Within PET-OMat-S (machine-learned potential), Mg2AuNi [P4/mmm, tetragonal] is found to have an elastic constant C44 of 65.16 GPa, a Poisson's ratio (Hill average) of 0.359, a longitudinal speed of sound in a polycrystal of 3.894 km/s, a transverse speed of sound in a polycrystal of 1.825 km/s and an elastic Debye temperature of 242.5 K.
Within SevenNet-0 (machine-learned potential), HfTi2GeC4 [P3m1, trigonal] (remark: doubtful: it relaxed to a cell whose proportions differ from the given one's by over 8%) is found to have an elastic constant C44 of 54.68 GPa, a Poisson's ratio (Hill average) of 0.384, a longitudinal speed of sound in a polycrystal of 5.136 km/s, a transverse speed of sound in a polycrystal of 2.232 km/s and an elastic Debye temperature of 317.1 K.
Within MACE-MPA-0 (machine-learned potential), CaMgCu [P4/nmm, tetragonal] is found to have an elastic constant C44 of 22.30 GPa, a Poisson's ratio (Hill average) of 0.302, a longitudinal speed of sound in a polycrystal of 4.331 km/s, a transverse speed of sound in a polycrystal of 2.307 km/s and an elastic Debye temperature of 267.3 K.
Within MACE-MPA-0+D3(BJ) (machine-learned potential), RbK4AuBi2 [R-3m, rhombohedral] is found to have an elastic constant C44 of 2.59 GPa and a Poisson's ratio (Hill average) of 0.346.
SbInS3 [R3c, rhombohedral] was studied in vdW-DF, where its elastic constant C44 equals 3.62 GPa.
Within PET-OMAD-S (machine-learned potential), HfTiZnIn [P4mm, tetragonal] is found to have an elastic constant C44 of 78.24 GPa, a Poisson's ratio (Hill average) of 0.303, a longitudinal speed of sound in a polycrystal of 4.282 km/s, a transverse speed of sound in a polycrystal of 2.277 km/s and an elastic Debye temperature of 289.6 K.
MgFeGa [I4mm, tetragonal] was studied in SevenNet-0 (machine-learned potential) (remark: not the ground state), where its elastic constant C44 equals 53.62 GPa and its Poisson's ratio (Hill average) equals 0.318.
Within GGA-PBEsol, Cs2AuI [Fm-3m] is found to have an elastic constant C44 of 6.93 GPa, a Poisson's ratio (Hill average) of 0.273, a longitudinal speed of sound in a polycrystal of 1.978 km/s, a transverse speed of sound in a polycrystal of 1.105 km/s and an elastic Debye temperature of 105.7 K.
Within SevenNet-0 (machine-learned potential), Mg6HgO7 [I4/mmm, tetragonal] is found to have an elastic constant C44 of 69.78 GPa, a Poisson's ratio (Hill average) of 0.314, a longitudinal speed of sound in a polycrystal of 6.792 km/s, a transverse speed of sound in a polycrystal of 3.535 km/s and an elastic Debye temperature of 534.1 K.
AgIn2SbTe2 [I-4m2, tetragonal] was studied in PET-OMAD-S (machine-learned potential), where its elastic constant C44 equals 22.05 GPa, its Poisson's ratio (Hill average) equals 0.313, its longitudinal speed of sound in a polycrystal equals 3.211 km/s, its transverse speed of sound in a polycrystal equals 1.676 km/s and its elastic Debye temperature equals 172.9 K.
Within GGA-PBEsol, CsNa2Bi [R-3m] is found to have an elastic constant C44 of 5.87 GPa, a Poisson's ratio (Hill average) of 0.171, a longitudinal speed of sound in a polycrystal of 2.208 km/s, a transverse speed of sound in a polycrystal of 1.390 km/s and an elastic Debye temperature of 134.3 K.
Within PET-MAD-S 1.6 (machine-learned potential), Cs2Mg2PBi [P4mm, tetragonal] is found to have an elastic constant C44 of 12.68 GPa, a Poisson's ratio (Hill average) of 0.180, a longitudinal speed of sound in a polycrystal of 2.910 km/s, a transverse speed of sound in a polycrystal of 1.818 km/s and an elastic Debye temperature of 185.5 K.
MoIrZn [P4mm, tetragonal] was studied in PET-OMAD-S (machine-learned potential), where its elastic constant C44 equals 127.3 GPa, its Poisson's ratio (Hill average) equals 0.284, its longitudinal speed of sound in a polycrystal equals 4.946 km/s, its transverse speed of sound in a polycrystal equals 2.717 km/s and its elastic Debye temperature equals 372.3 K.
Within PET-OMAD-S (machine-learned potential), Pb5S4Se [I4/mmm] is found to have an elastic constant C44 of 11.59 GPa, a Poisson's ratio (Hill average) of 0.299, a longitudinal speed of sound in a polycrystal of 3.293 km/s, a transverse speed of sound in a polycrystal of 1.764 km/s and an elastic Debye temperature of 197.3 K.
LaCoNiB2 [I-4m2, tetragonal] was studied in SevenNet-0 (machine-learned potential), where its elastic constant C44 equals 39.10 GPa, its Poisson's ratio (Hill average) equals 0.342, its longitudinal speed of sound in a polycrystal equals 5.386 km/s, its transverse speed of sound in a polycrystal equals 2.643 km/s and its elastic Debye temperature equals 372.8 K.
Within PET-OMat-S (machine-learned potential), Mg2Hg2ZnSe5 [R3m] is found to have an elastic constant C44 of 15.07 GPa, a Poisson's ratio (Hill average) of 0.333, a longitudinal speed of sound in a polycrystal of 3.519 km/s, a transverse speed of sound in a polycrystal of 1.761 km/s and an elastic Debye temperature of 194.2 K.